Calculated properties

A F substitutional on O (next to 6 Mg) in ordered Mg₀.₆Zn₀.₄O [R-3m] (20% F-doped) was studied in PBE+D3(BJ) (remark: doubtful), where its net spin moment of the cell equals 0.100 μB and its largest spin moment on one atom equals 0.025 μB.

Ga₅AlSbAs₅ [P2] was studied in r²SCAN, where its volume equals 23.7 Å³ per atom.

Li₄RhH₄ [I4/m] was studied in SevenNet-0 (machine-learned potential) (remark: doubtful: it relaxed to a cell whose proportions differ from the given one's by over 8%), where its energy of formation equals -0.45 eV per atom.

L10 AgPd was studied in revTPSS (remark: doubtful: it includes the strain energy of another functional's geometry), where its energy of mixing from Ag and Pd in the Fm-3m structure equals -36.15 meV/atom.

A two-dimensional structure of Ge₃Sb₆Se₂STe₉ was studied in GGA-PBE (remark: doubtful: it includes the strain energy of another functional's geometry), where its energy of formation equals -0.12 eV per atom.

Within GGA-PBEsol, ordered Ga₀.₅Al₀.₅ (100) [Cmmm] (film thickness 6.1 Å) is found to have a work function of 4.47 eV.

CsCl-type ScRu was studied in LDA (VWN), where its density of states within about 0.2 eV of the Fermi level equals 0.890 states/eV per atom and its mean Fermi velocity equals 5.353 10⁵ m/s.

Within r²SCAN, a Zn substitutional on Al (site 3 of 5) in GaAl₅P₃As₃ [P3m1] (on 1 of 20 sublattice sites) (remark: doubtful: the moment doesn't fit the electron count, so bands are partly filled on this k-mesh) is found to have a net spin moment of the cell of 0.556 μB and a largest spin moment on one atom of 0.064 μB.

Within r²SCAN, the (11-20) surface of millerite (NiS) [R3m] (14.1 Å film) is found to have a surface energy of 0.67 J/m².

A two-dimensional structure of Sc₆Se₃Te₂S₄ was studied in HSE03 (remark: doubtful), where its electron affinity equals 4.65 eV.

Within LDA, a neutral Ta vacancy (site 3 of 3) in Ta₃MoSe₈ [P1] (24-atom simulation cell, with respect to the elemental phases) (remark: doubtful: it includes the strain energy of another functional's geometry) is found to have a defect formation energy of 4.17 eV.

Within GGA-PBE, Ni₈MgMn₃Sn₄ [Pm-3m] is found to have an energy of formation of -0.20 eV per atom.